Calculated properties

formula & symmetry & case & method & remark & theoretical compressive strength at the first true-stress peak [GPa] & compressive engineering strain at peak stress [%] \\
\hline
ZnO & P6$_3$mc & wurtzite, uniaxial compression along [0001], all other stress components relaxed & DFT-PBEsol & not checked against measurements & 7.73 & 9.2 \\